DFT results

formula, system, functional, remark, stable charge across the gap of Si0.75Ge0.25 [e]
regular Si atom (as a self-trapping site) near the interface of HfO2/SiO2 on Si0.75Ge0.25(001) strained to Si, "0.9 Å into the amorphous SiO2 from interface 3, the second interface of SiO2 with HfO2, at a site bonded to 4 O", HSE06, one site in one model; shallow levels aren't counted, 0.00
interstitial O near the interface of SiO₂ on Si₀.₇₅Ge₀.₂₅(110) strained to Si, "0.3 Å into the Si0.75Ge0.25 from interface 1, bonded to 2 Si at charge 0", r2SCAN, one site in one model; shallow levels aren't counted, 0.00